First-principles data

compound	symmetry	system	functional	remark	result
antiferroelectric lead(II) zirconate	-	Ag substitutional on Pb (8-fold site), site fraction 1/8	LDA	doubtful	net spin moment of the cell 0.000 μB; largest spin moment on one atom 0.000 μB
CdAlPd6	P4/mmm, No. 123	-	mBEEF	-	density of states within about 0.4 eV of the Fermi level 0.733 states/eV per atom
Ba3Pt4Zn7	P-1	neutral Zn interstitial, 28-atom cell, from the pure elements	LDA	doubtful: it includes the strain energy of another functional's geometry	formation energy 0.19 eV
AgSr4	I4/m, No. 87	(001) face, t_film = 4.0 Å	r2SCAN	-	work function 2.66 eV